Calculated properties

alpha-Al2O3 [R-3c, no. 167], interstitial ruthenium, charge -1, spin 1/2, about C1 symmetry, nucleus: Al with 6 O at 1.80 to 1.99 Å, 4.55 Å from the atom with the most spin
functional: PBEsol on HSE06 geometries
remark: this charge is never the stable one; the isotropic part lacks core polarization
²⁷Al isotropic hyperfine coupling constant: 42.3 MHz
²⁷Al anisotropic hyperfine constant b (A∥ = a + 2b): 1.90 MHz